First-principles data

DFT (PBEsol) predicts that the A step (close-packed, with a square microfacet) on the N-ended (111) surface of TiN (Fm-3m) (unreconstructed, one layer high, from the vicinal (335) surface with terraces 9.5 Å wide, second lowest-energy edge termination in PBEsol at midway chemical potentials, whose least coordinated atom is Ti with 3 neighbours, with 1.3 fewer N atoms per period than the crystal and its terraces would have) (remark: the same calculation in r2SCAN+rVV10 missed its lab check; the unreconstructed terrace may be unstable against steps) has a step formation energy per period (chemical potentials midway between the pure elements' limits) of -814 meV, a step formation energy per length (chemical potentials midway between the pure elements' limits) of -273.5 meV/Å, a step formation energy per period (Ti-rich, at pure Ti's chemical potential) of -3406 meV and a step formation energy per period (N-rich, at pure N's chemical potential) of 1777 meV.

DFT (PBEsol) predicts that the ledge along [010] on the (100) surface terminated by the Al layer of NiAl (nickel monoaluminide) (Pm-3m, No. 221) (unreconstructed, one layer high, from the vicinal (201) surface with terraces 5.7 Å wide, lowest-energy edge termination in PBEsol at midway chemical potentials, whose least coordinated atom is Al with 8 neighbours, with 0.5 fewer Al atoms per period than the crystal and its terraces would have) (remark: the same calculation in r2SCAN+rVV10 missed its lab check; not converged with the slab's thickness or the k-mesh) has a step formation energy per period (chemical potentials midway between the pure elements' limits) of 75 meV, a step formation energy per length (chemical potentials midway between the pure elements' limits) of 26.2 meV/Å, a step formation energy per period (Ni-rich, at pure Ni's chemical potential) of -265 meV and a step formation energy per period (Al-rich, at pure Al's chemical potential) of 415 meV.